Computed values

Co$_{2}$Ru (space group Fd-3m, No. 227); DFT (r2SCAN); modulus of rigidity: 103 GPa; modulus of elasticity: 270 GPa
TiCuSn (space group P63mc); r2SCAN+rVV10; enthalpy of formation: -0.27 eV per atom
PaSb$_{2}$(001) (space group P4/nmm, No. 129); r2SCAN+rVV10; vacuum work function: 4.57 eV
Ac4Ir6O19 (space group I23); DFT (r2SCAN); net magnetic moment μ: 0.00 μB/atom
NiAlTeO6 (space group Pc); r2SCAN+U, for one domain at 0 K; magnitude of d$_{33}$ along [001]: 2.4 pC/N
HgGa4As4S (space group I-4); r2SCAN+rVV10; net magnetic moment μ: 0.00 μB/atom
Cu$_{2}$Pt$_{5}$Sn (space group Pbam, No. 55); DFT (r2SCAN); enthalpy of formation: -0.26 eV per atom
Ca$_{4}$S$_{3}$Te (space group Pm-3m, No. 221); hybrid DFT (HSE06); computed electronic band gap: 3.03 eV
Ho$_{3}$PbTe$_{2}$ (space group Immm, No. 71); r2SCAN+rVV10 (remark: 4f moments left out); net magnetic moment μ: 0.00 μB/atom
Ho$_{4}$Mn$_{3}$RuSi$_{4}$ (space group P-4m2, No. 115); DFT (r2SCAN); hyperbolic window width ΔE: 0.00 eV; chroma C*: 5; L* colour parameter: 74.5; a* (redness/greenness): 3; yellowness (b*): 4; plasma energy (minimum over polarisation directions): 1.50 eV
Zr2Pd2Au (space group Cmcm); the bands' velocities (r2SCAN, with PBEsol's spin-orbit correction); r2SCAN plasma frequency: 3.29 eV
O$_{12}$SrW$_{4}$(310) (space group Im-3m, No. 229); r2SCAN+rVV10; surface formation energy: 1.33 J/m^2